DFT results

Task: estimate the r2SCAN result for CaZrO2 [No. 166].
Answer: ΔEf -2.84 eV per atom

Q: What does HSE06 give for Mg3SbN [Pm-3m]?
A: The ΔEf is -0.69 eV per atom.

Task: estimate the r2SCAN+rVV10 result for InSnSBr [Pmn21].
Answer: ΔEf -0.61 eV per atom

Task: estimate the PBEsol result for KRh2P2 [No. 139].
Answer: ΔEf -0.77 eV per atom

Q: What does r2SCAN give for KLi2Zn2Si2 [No. 166]?
A: The ΔEf is -0.18 eV per atom.

Task: estimate the r2SCAN+rVV10 result for KNaNb2O6 [No. 146].
Answer: ΔEf -2.79 eV per atom

Q: What does r2SCAN give for TbCuTe2 [P3m1]?
A: The ΔEf is -1.06 eV per atom.

Task: estimate the r2SCAN+rVV10 result for CrVO4-type InPO4.
Answer: ΔEf -2.30 eV per atom